Computed values

| formula | functional | remark | reaction energy (each species adsorbed separately) [eV] |
|---|---|---|---|
| c-[C(CC)CHCH(O)CHCH]* → CHCHCH(O)CHCCC* on Ru(10-11) | optB88-vdW//rev-vdW-DF2 | not checked against measurements | 0.48 |
| CHCHC(O)CCHC* + O* → CCHC(O)CCHC* + OH* on Mo(110) | rev-vdW-DF2 | not checked against measurements | 0.96 |